Computed values

| Formula | Case | Functional | Remark | E_a(from adsorbed state, 250 °C) in the Arrhenius rate law [eV] | Common logarithm of the forward reaction rate coefficient (per second, from the adsorbed state) at 250 °C | log10(k_−1/s⁻¹) for the reverse step at 250 °C | Decadic logarithm of the reaction probability per incident molecule at 250 °C |
|---|---|---|---|---|---|---|---|
| methylated amorphous SiO2 with 2.8 Si-CH3/nm² and 1.4 OH/nm² (model of SiOCH) | reaction O-H* + BuCCH → O-(BuCCH·H)* (BuCCH = 1-hexyne), supercell area 1.45 nm², p_gas = 10 Pa | transition-state theory on ωB97M-V//r2SCAN+rVV10 | r2SCAN+rVV10 missed its lab check on sticking probabilities; one patch of a glass that a learned potential made; the slab may have a lower form | 2.16 | -8.8 | -15.7 | -19.1 |